Computed values

scandium magnesium gold silicide (ScMgAu2Si2) (P-6m2) by r²SCAN -> volume-normalised absorption cross-section of a small spherical particle in water over 400–700 nm 10 μm²/μm³, volume-normalised absorption cross-section of a small spherical particle in water over 700–1350 nm 7.6 μm²/μm³
TaPtSi (P-62m) by r²SCAN -> resistivity × MFP, worst axis 27.2 ×10⁻¹⁶ Ω m²
Hf2ON2 (I4/mmm) by HSE06 -> theoretical VBM–CBM gap 3.0 eV
CaAsF7 (P-1) by r²SCAN -> mean Bader atomic volume of calcium 12.0 Å3, mean Bader atomic volume of arsenic 5.0 Å3, mean Bader atomic volume of fluorine 13.7 Å3
Li2Pd(OH)6·2H2O (P21/c) by r2SCAN+rVV10 shifted to the HSE06 gap -> RI (589 nm, ⊥ bc plane) 1.79, index of refraction along c at a wavelength of 589 nm 1.83, refractive index n along [010] at λ = 589 nm 1.86
La-Cu-Al compound La6Cu5Al (Cmmm) by r²SCAN -> La 5d PDOS per atom integrated over occupied states 2.4, centre of gravity of the occupied La 5d states with respect to the Fermi energy -1.88 eV, La 4f PDOS per atom integrated over occupied states 0.2, centre of gravity of the occupied La 4f states with respect to the Fermi energy -1.38 eV, Cu 3d PDOS per atom integrated over occupied states 9.7, centre of gravity of the occupied Cu 3d states with respect to the Fermi energy -3.03 eV
C10H11ClO3 (Cc) by r2SCAN+rVV10 -> me* 10.00 m0
CoPd2S2 (Ibam) by r²SCAN -> E_f -0.3 eV atom⁻¹
scandium tin fluoride (ScSnF7) (P21) by r2SCAN shifted to the HSE06 gap -> long-wavelength refractive index 1.50, high-frequency relative permittivity 2.24, refractive index at a wavelength of 589 nm 1.51, static electronic birefringence 0.020, birefringence at a wavelength of 589 nm 0.021, Abbe number (νd) 74
Ba-Ag-In compound BaAg2In6 (P4/mmm) by r²SCAN -> imaginary part of the dielectric constant due to interband transitions at 3 eV 9.6, imaginary part of the dielectric constant due to interband transitions at 5 eV 1.8
rubidium thallium plutonium oxide (Rb3Tl2PuO6) (C2/m) by r²SCAN -> E_f -1.8 eV atom⁻¹
cesium lead arsenide (CsPbAs) (R3m) by r2SCAN shifted to the HSE06 gap+SOC -> ordinary-ray index of refraction at a wavelength of 589 nm 3.80, index of refraction along c at a wavelength of 589 nm 3.04
potassium sodium thallium fluoride (KNa2Tl3F6) (C2/m) by r²SCAN -> Vzz at the K nucleus 3.22 ×10²¹ V/m², η of the EFG at K 0.64, unsigned quadrupole coupling constant (QCC) of K 4.70 MHz, frequency of the uppermost K NQR line 2.51 MHz, Vzz at the Na nucleus -0.86 ×10²¹ V/m², η of the EFG at Na 0.87
AgCs2Cl2F2 (Cmce) by HSE06 -> theoretical minimum direct band gap 2.87 eV
niobium nickel carbide (Nb3NiC) (Cmcm) by r²SCAN -> unscreened Drude plasma frequency ħω_p 3.28 eV, lowest bare plasma energy over all polarisations 2.55 eV, lowest plasmon energy 19.90 eV, plasmonic quality factor −ε1/ε2 at 633 nm 0.12, solar absorptivity of the opaque material 41 %, visible light transmittance of a 10 nm film 23 %
AgGeS2 (Pmn21) by r²SCAN -> real relative permittivity (n² − k²) at 633 nm 4.5, ε″(633 nm) 2.8